HSE06 ΔSCF on r2SCAN+rVV10 geometries predicts that a Cl atom (in Cl3Hf; bonded to Hf, and to La of the surface; accepting 2 H bonds from O; one of 2 alike) of the adsorbed product of the step O-H* + HfCl4 → O-HfCl3* + HCl on hydroxylated h-La2O3(0001) with 10.0 OH nm⁻² (areal coverage of 0.83 per square nanometer) (remark: not checked against measurements; one of several forms of this termination; the surface is metastable, as it has a lower form; the product may have lower forms; a little less sure, as it converged slowly) has a Cl 2p3/2 core-level shift with respect to Hf-bound Cl in gaseous HfCl4 of -3.80 eV.

r2SCAN gives hydrogen interstitial near the interface of nitrided SiO2 on polar 4H-SiC surfaces (in amorphous SiO2, 1.1 Å from interface 1 (nitrided SiO2 on Si-face 4H-SiC(0001)), bonded to 1 C for q = +2 and 1 Si for q = -1) (remark: one site in one model; one charge is only metastable; includes a wider rearrangement of the stack; the same calculation in HSE06 missed its lab check) an E(+2/+1) − E_V in terms of the 4H-SiC valence band edge of -0.52 eV.

PBE0-D3(BJ)//ωB97X-D3(BJ) predicts that gaseous HfH⁻ (triplet, anion of: hafnium monohydride) (remark: the singlet is spin-contaminated, so the true gap is probably about twice this) has a singlet–triplet electronic energy gap (E_S − E_T) of 0.21 eV.

ωB97M-V/SMD//B3LYP-D4 with 12 explicit outer waters plus a DLPNO-CCSD(T) correction found without them predicts that the aqueous equilibrium [MoO3(OH)]⁻ + H4SiO4 ⇌ [MoO3(H3SiO4)]⁻ + H2O (ligand, in any protonation state: silicate) (remark: not checked against measurements, and ωB97M-V/SMD's mean absolute error on binding constants is 1.8 log units) has a log10 equilibrium constant (25 °C) of 2.0.

optB86b-vdW gives a 5-layer stack of MoS2 in AbA BaB AcA BaB AbA stacking (sites lettered from the bottom, anions in capitals) (remark: not checked against measurements) a VB edge position relative to E_vac on the upper side of -5.480 eV and a conduction band minimum relative to the top vacuum level of -4.511 eV.

a mean-field microkinetic model on r2SCAN+rVV10//rev-vdW-DF2 (worse than guessing on published processes) predicts that thermal ALD of PtSi on Si-terminated PtSi(011) (axes b < a < c) from Pt(CH3)3Cp, then SiH3CH3 (doses: 10 Pa for 2 s then 100 Pa for 10 s, with 5 s purges) (remark: this model missed its lab check; the model has no sink for the precursor's carbon, so any that stays limits growth; saturation is unsure, as dense layers rebuild the surface; no growth of PtSi, with solid SiC favoured; that may be false, as this functional puts deposition too far uphill) has a net Pt gain per ALD cycle at a substrate temperature of 100 °C of 0.00 atoms/nm², a net Si gain per ALD cycle at a substrate temperature of 100 °C of 0.00 atoms/nm², a net Pt gain per ALD cycle at a substrate temperature of 300 °C of 0.00 atoms/nm² and a net Si gain per ALD cycle at a substrate temperature of 300 °C of 0.00 atoms/nm².

PBEsol gives Hf2PdH2 (I4/mmm) (r2SCAN structure) a Sharvin conductance per unit area through the (001) plane of 0.830 ×10¹⁵ S/m², a Sharvin conductance per unit area through the (100) plane of 0.887 ×10¹⁵ S/m², a Sharvin conductance per unit area through the (110) plane of 0.879 ×10¹⁵ S/m², a Sharvin conductance per unit area through the (101) plane of 0.893 ×10¹⁵ S/m² and a Sharvin conductance per unit area through the (111) plane of 0.888 ×10¹⁵ S/m².

RPBE//rev-vdW-DF2 predicts that P adatom overlayer on Cu(111) (simulation cell of 0.9 nm² in the surface plane) has an average formation energy per adsorbate at a coverage of 1.1 nm⁻², relative to gas-phase PH3 and H2 of -0.06 eV, an average formation energy per adsorbate at a coverage of 4.4 nm⁻², relative to gas-phase PH3 and H2 of -0.28 eV, an average formation energy per adsorbate at a coverage of 6.7 nm⁻², relative to gas-phase PH3 and H2 of -0.27 eV, an average formation energy per adsorbate at a coverage of 8.9 nm⁻², relative to gas-phase PH3 and H2 of -0.23 eV, an average formation energy per adsorbate at a coverage of 11.1 nm⁻², relative to gas-phase PH3 and H2 of -0.17 eV and an average formation energy per adsorbate at a coverage of 13.3 nm⁻², relative to gas-phase PH3 and H2 of -0.13 eV.